First-principles data

According to optB88-vdW//rev-vdW-DF2, the molybdenum (111) surface with adsorbed SiH (1.2 nm² cell) has an adlayer formation energy per adsorbate at 13.3/nm², with gaseous SiH4 and H2 as reference states of -1.15 eV and an adlayer formation energy per adsorbate at 14.1/nm², with gaseous SiH4 and H2 as reference states of -1.05 eV. At the optB88-vdW//rev-vdW-DF2 level, I adatom overlayer on Si-terminated TiSi2(111) (C54 phase) (1.36 nm² cell) (remark: not checked against measurements; the surface itself rearranges) shows an average formation energy per adsorbate at a coverage of 6.6 nm⁻², relative to gas-phase I2 of -1.21 eV and an average formation energy per adsorbate at a coverage of 7.3 nm⁻², relative to gas-phase I2 of -1.14 eV. At the optB88-vdW//rev-vdW-DF2 level, C/Ru(10-11) adlayer system with atomic C (0.93 nm² cell) (remark: lies above a mixture of thinner and denser layers in rev-vdW-DF2) shows an adlayer formation energy per adsorbate at 9.7/nm², with gaseous CH4 and H2 as reference states of 1.57 eV.